DFT results

- Si monovacancy in the vicinity of the Si0.5Ge0.5(001)/SiO2 interface with Si0.5Ge0.5 biaxially strained to the Si lattice parameter, 2.2 angstroms inside the Si0.5Ge0.5 from interface 1, at a site with 2 Ge and 2 Si bonds: HSE (remark: one site in one model; not converged with the cell's size; this method missed its lab check) optical (vertical) defect level for charge 0 → -1, referenced to the valence band edge of Si0.5Ge0.5 0.46 eV, ionic relaxation energy in charge state -1 after a vertical transition from charge state 0 0.15 eV, optical (vertical) defect level for charge -1 → 0, referenced to the valence band edge of Si0.5Ge0.5 0.16 eV, ionic relaxation energy in charge state 0 after a vertical transition from charge state -1 0.14 eV, 1D configuration coordinate offset ΔQ, charge states 0/-1 2.7 amu^½ Å